r²SCAN predicts that the Sc5CN4(001) surface [I4/m, no. 87] (6.7 Å slab) has a mean nearest-neighbour distance of 2.211 Å, a slab thickness between the outermost nuclei of 4.509 Å and a shortest interatomic contact of 2.198 Å.

r²SCAN gives the (101) surface of Co4CuAl5 [P4/mmm] (11.1 Å film) a mean nearest-neighbour distance of 2.445 Å, a slab thickness between the outermost nuclei of 10.69 Å and a shortest interatomic contact of 2.378 Å.